Calculated properties

Formula & System & Method & Remark & Quadrupole coupling C_Q of ¹¹⁵In [MHz] & Field-gradient asymmetry η \\
\hline
InGaZnO4 in the amorphous state & In atom (neighbours O at 2.08, 2.22, 2.23 and 2.36 Å; H at 1.72 Å; nearest metal Zn at 2.93 Å; 1.72 Å from the defect) at an O vacancy holding two H (charge 0; as two H on metals; the missing O was bonded to 1 In and 2 Ga; nearest metals Ga at 2.0 Å, Ga at 2.0 Å, In at 2.4 Å, Zn at 2.9 Å and Zn at 3.0 Å) & HSE06 on r²SCAN geometries & such values missed their lab check, which had only other elements; a learned potential made the glass & -451 & 0.28 \\